Computed values

| Crystal | Symmetry | Case | Theory | Remark | Result |
|---|---|---|---|---|---|
| gas-phase dissociative electron attachment e⁻ + EtCOOH → CH3CH2CO2 + H⁻ | - | parent molecule: propionic acid | CCSD(T)//ωB97X-D3(BJ) | not checked against measurements | 0 K thermochemical threshold energy 3.97 eV |
| dissociative ionization of gaseous TiCl(OH)$_{3}$ into Ti(OH)$_{3}$ + Cl⁺ + 2 e⁻ by electron impact | - | - | PBE0-D3(BJ)//ωB97X-D3(BJ) | not checked against measurements | 0 K thermochemical threshold energy 17.16 eV |
| reaction NH$_{3}$* + O* → NH$_{2}$* + OH* on Si-terminated TaSi$_{2}$(10-12) | - | - | rev-vdW-DF2 | not checked against measurements; the surface itself rearranges | ΔE$_{rxn}$ (species adsorbed separately) 0.03 eV |
| low-density a-InGaZnO$_{4}$ (ρ = 5.24 g/cm³) | - | O atom (bonded to 1 In and 2 Ga; 3.63 Å from the defect) at an O vacancy holding two H (charge 0; as two H on metals; the missing O was bonded to 2 Ga and 2 Zn; nearest metals Ga at 1.8 Å, Zn at 2.1 Å, Ga at 2.7 Å, Zn at 2.7 Å and Zn at 3.6 Å) | r²SCAN | not checked against measurements; a learned potential made the glass; includes a lasting rearrangement of the glass; with the core hole its sign may differ | O 1s BE shift (initial state only) vs. mean O BE of the defect-free film -0.04 eV; initial-state ΔBE(O 1s) vs. the same atom without the defect -0.22 eV |
| Ga DB backed by three N atoms near the Al$_{0.25}$Ga$_{0.75}$N(0001)/Al$_{2}$O$_{3}$ interface | - | 0.9 Å into the Al0.25Ga0.75N from interface 1, the Ga face, (0001), of Al0.25Ga0.75N against Al2O3, total charge 0, reaction: Ga• + H2O → Ga-OH + H | HSE | one path at one site in one model; the released atom ends up bonded, not free; not checked against measurements | transition-state energy relative to the isolated neutral dangling bond and gas-phase H$_{2}$O 1.64 eV; FS energy referenced to the separated reactants, neutral dangling bond and gas-phase H$_{2}$O 1.21 eV |
| aqueous oxidation of the Si-H bond of Si(BH3⁻)(SiH3)(OH)-H (a cluster model of silicon with boron) by HO2⁻ | - | reactants plus 3 explicit H2O, etchant conc. 1 M, multistep oxidative route | ωB97M-V/SMD//B3LYP-D4 | this method missed its lab check; continuum solvation is poor at so high a charge | E$_{elec}$(RC) rel. to isolated reactants -44.1 kJ mol⁻¹; electronic energy of the first transition state (Si-O bond formation) relative to the separated reactants -12.3 kJ mol⁻¹; electronic energy of the adduct intermediate relative to the separated reactants -14.3 kJ mol⁻¹; electronic energy of the second transition state relative to the separated reactants (H-O forms, Si-H breaks, O-O breaks and H transfer) 34.7 kJ/mol; electronic energy of the product complex relative to the isolated reactants -475.0 kJ mol⁻¹ |
| aluminum-doped β-Ga$_{2}$O$_{3}$ (C2/m) at a doping level of 6.3×10²⁰ cm⁻³ (1.67% of the gallium sites) | - | ordered array of neutral impurities, 6 nearest-neighbor O, pure host's r2SCAN lattice, local symmetry C$_{s}$, spin-orbit coupling neglected | r²SCAN | not checked against measurements; another form is close in energy, and other methods may prefer it | conduction band velocity renormalization v/v$_{undoped}$ at the nominal Fermi level for one electron per dopant (corrected for Brillouin-zone folding) 0.99; spectral weight of the unfolded conduction band at the level corresponding to one electron per dopant 100 %; relative Al weight in conduction-band states at the one-electron-per-dopant filling level 0.3 %; projected weight of the undoped conduction band on the atom to be replaced, at the level one electron per dopant would reach 0.9 % |
| gaseous TiClBr | - | name: bromochlorotitanium | ωB97X-D3(BJ) | - | distance between the titanium and chlorine atoms 2.247 Å; distance between the titanium and bromine atoms 2.394 Å; ∠Br–Ti–Cl 180 ° |
| an isolated pair of neutral He and Mo atoms | - | lowest electronic state found, head-on collision, by centre-of-mass energy | scalar-relativistic CCSD(T) | not checked against measurements | minimum approach distance at an energy of 1 eV 1.829 Å; minimum approach distance at an energy of 3 eV 1.489 Å; minimum approach distance at an energy of 10 eV 1.162 Å; minimum approach distance at an energy of 30 eV 0.901 Å; minimum approach distance at an energy of 100 eV 0.637 Å; minimum approach distance at an energy of 300 eV 0.4432 Å |
| amorphous In-Ga-Zn-O (In:Ga:Zn = 2:1:1) | - | O atom (bonded to 2 In, 1 Ga and 1 Zn at 1.89 to 2.43 Å), quenched structure 2, no defects | r²SCAN with semicore states | such values missed their lab check; a learned potential made the glass | ¹⁷O C_Q -1.95 MHz |
| amorphous Si$_{3}$N$_{4}$ with 4.3 NH$_{2}$ and 4.3 NH per 100 Å² of surface | - | reaction [CHO2]* + Hf(NMe2)4 → NMe2* + [CHO2]Hf(NMe2)3 (Hf(NMe2)4 = tetrakis(dimethylamido)hafnium) at a full inhibitor layer of HCOOH (bound by HCOOH + NH2* → CHO2* + NH3; 4.3 per nm²), 1.16 nm² surface unit cell, gas-phase pressure of 10 Pa | transition-state theory on ωB97M-V//r²SCAN+rVV10 | not checked against measurements; an unconfirmed saddle; its edge-sharing tetrahedra may be unusually reactive; one patch of a glass that a learned potential made; other bonds change too; the slab has a lower form; with estimated vibrations | log10 of the net turnover frequency in s⁻¹ at 150 °C, neglecting competing reactions -2.4; log10 of the net turnover frequency in s⁻¹ at 250 °C, neglecting competing reactions -3.0; log10 of the net turnover frequency in s⁻¹ at 350 °C, neglecting competing reactions -3.3 |
| added hydrogen atom in amorphous Ta$_{36}$Si$_{14}$N$_{50}$ | - | neglecting quantum-mechanical tunneling, mean for the set of cells | RPBE + harmonic transition-state theory on rescaled r²SCAN geometries and vibrations | not checked against measurements; a cell of the glass isn't fully settled; for H in metallic glasses such barriers are mostly above the measured ones; a learned potential made the glass; may be off by several orders of magnitude | log₁₀ D (D in m²/s) at 25 °C -32.2; log₁₀ D (D in m²/s) at 100 °C -26.9; log₁₀ D (D in m²/s) at 400 °C -17.7 |
| monoclinic HfO2 | P21/c | C on O's site next to interstitial F, charge 0, spin 1/2, on the O site with 3 Hf at a mean 2.08 Å, about C1 symmetry, nucleus: Hf with 7 O at 2.09 to 2.27 Å and 1 C at 2.21 Å, 2.21 Å from the atom with the most spin | HSE | a lower, rearranged state exists; the isotropic part lacks core polarization | smallest-magnitude principal value of the ¹⁷⁷Hf hyperfine tensor -15.1 MHz; ¹⁷⁷Hf A-tensor eigenvalue of intermediate magnitude -16.2 MHz; largest-magnitude principal value of the ¹⁷⁷Hf hyperfine tensor -16.9 MHz |
| solid Pd(C8H11O2)2 (C8H11O2 has SMILES CC(=O)C1=C([O-])CCCC1) | - | molecular solid, SG Pbca, 4 f.u./cell | r²SCAN+rVV10//rev-vdW-DF2 | the same calculation in rev-vdW-DF2 missed its lab check on differences between like compounds | sublimation energy at 0 K without ZPE 174.7 kJ mol⁻¹; ΔH$_{subl}$ at 298 K (est., static energy less 2RT) 169.8 kJ mol⁻¹ |
| InGaZnO$_{4}$ in the R3m structure with 11.1% Sb occupancy of the Ga positions (dopant density 1.4×10²¹ cm⁻³) | - | layered Ga/Zn ordering, periodically repeated neutral impurities, r2SCAN lattice of the pure host crystal, spin-orbit coupling not included | LAK on r²SCAN geometries | not checked against measurements | calculated mean energy of the in-gap dopant band (VBM = 0) 1.74 eV; calculated lower edge of the in-gap impurity band relative to the VBM 1.22 eV; calculated upper limit of the impurity-induced band of gap states above the valence band maximum (VBM) 1.87 eV; occupancy of the in-gap impurity band 100 %; projection of the in-gap impurity band onto the Sb atom 31 %; projection of the in-gap impurity band onto the atoms adjacent to Sb 46 % |
| orthorhombic titanium disilicide (TiSi$_{2}$) | Fddd, no. 70 | substitutional B (B_Ti) in the off-centre configuration, lattice parameters ordered a < b < c | GGA-PBEsol | not checked against measurements | defect formation energy relative to the lowest-energy B site at the Ti-rich limit where a native defect becomes spontaneous 4.64 eV; defect formation energy relative to the lowest-energy B site at the Si-rich limit where a native defect becomes spontaneous 1.11 eV; defect formation energy relative to the lowest-energy B site, with chemical potentials halfway between their extremes 2.88 eV |